Calculations on a freestanding HfO2 membrane with (100) faces and 6 cation layers, derived from the antipolar orthorhombic Pbca polymorph (H2O adsorbed on both surfaces at 2 per 26 Å² each, indexed to lattice parameters 10.0, 5.2 and 5.0 Å) with r²SCAN+rVV10 (remark: not checked against measurements; sensitive to the arrangement of H; the k-mesh can miss a band edge) yield an electron affinity (EA) based on the bulk conduction band edge, averaged over the top and bottom surfaces of 2.46 eV.
With one-shot HSE06 on r²SCAN+rVV10 orbitals and geometries, we obtain for a free-standing (100) film of 5 cation layers cut from non-polar orthorhombic (Pbcn) ZrO2 (indexed on a 5.0 × 5.6 × 5.2 Å cell, bare) (remark: not checked against measurements; the Pbcn crystal isn't quite a minimum; it may have no barrier to the lower form; only metastable; the k-mesh can miss a band edge) an electron affinity (EA) based on the bulk conduction band edge, averaged over the top and bottom surfaces of 2.30 eV.
With one-shot HSE06 on r²SCAN+rVV10 orbitals and geometries, we obtain for an unsupported (100) nanosheet comprising 6 cationic layers of orthorhombic Pca21-Hf0.5Zr0.5O2 (alternating hafnium and zirconium planes, polar along c, oxygen atoms added in peroxide form, 1 for every 26 Å² of each face) (remark: not checked against measurements; the k-mesh can miss a band edge) an electron affinity (EA) based on the bulk conduction band edge, on the face with positive polarisation charge of 2.69 eV and an EA (bulk band edge, negative polar face) of 2.87 eV.
Calculations on a free-standing TiO2(100) thin film (rutile, P42/mnm, 5 cation layers) (no adsorbates) with one-shot HSE06 on r²SCAN+rVV10 orbitals and geometries (remark: not checked against measurements; one-shot gaps come out too wide in this compound; the k-mesh can miss a band edge) yield an E_ea averaged over the two sides of 4.55 eV and a calculated energy band gap (counting any surface states) of 4.08 eV.